Calculations on a neutral As atom on N's site in GaN(0001):H (H on 3 of every 4 surface atoms, 1.05 nm² slab cell) with RPBE//r2SCAN+rVV10 (remark: r2SCAN+rVV10 missed its lab check; includes a rearrangement of the surface) yield a segregation energy from the sixth atomic layer to the fourth atomic layer (negative if favourable) of -0.37 eV.